Formula; Symmetry; System; Functional; Remark; Result; measured
NbPo₂H; R3m, rhombohedral; -; r2SCAN+rVV10+SOC; -; mean electron effective mass 0.43 electron masses; -
BaCF; C2/m; (010) surface, 10.8 Å film; r2SCAN+rVV10; -; surface energy 0.67 J/m²; -
NiCu₂Al₃; P4/mmm, tetragonal; -; DFT (PBEsol); -; bulk modulus 145 GPa; -
Zr₄Co₇Ge₆; Im-3m, cubic; Sr_Zr center, site fraction 1/8; DFT-LDA; -; density of states within about 0.4 eV of the Fermi level 0.542 states/eV per atom; -
Ca3HfZr2N6; C2/m; Ge substituting for N (next to 3 Ca, 2 Hf and 1 Zr), 1 in 18; r2SCAN+D3(BJ)-ATM; -; substitution energy 6.43 eV; -
CaF2; Fm-3m; (311) surface, 11.5 Å film; DFT-LDA; -; ionization potential 7.64 eV; CaF2 (Fm-3m): ionisation energy = 11.96 eV (printed as work function, Fermi energy plus half the gap)
SrCa₂LaIr; P2/m, monoclinic; Pt_Ir center, site fraction 1/6; DFT (r2SCAN); -; density of states within about 0.4 eV of the Fermi level 0.700 states/eV per atom; -
CuAl2-type FeSn₂; -; -; DFT-LDA; not the ground state; "density of states within about 0.4 eV of the Fermi level 0.711 states/eV per atom; spin polarisation near the Fermi level -40.69 %; largest spin moment on one atom 1.354 μB"; ordered moment = 1.64 μB (C16 (CuAl2 type), for Fe, 5 K)
CaNi₄Au₈; C2/m, monoclinic; Pt_Au center (14-fold site), site fraction 1/16; r2SCAN+SOC; doubtful: it includes the strain energy of another functional's geometry; substitution energy 0.06 eV; -
K2MgSnTe4; I-42m; (100) surface, 17.1 Å film; SOGGA; -; calculated smallest direct gap 1.131 eV; -
Lu₃ScC₃; Cc, monoclinic; -; PET-OMat-S (machine-learned potential); -; bulk modulus 99 GPa; -
La₆SnGe; P4/mmm, tetragonal; neutral V_Ge center, 32-atom simulation cell; DFT (PBEsol); -; density of states within about 0.4 eV of the Fermi level 1.213 states/eV per atom; -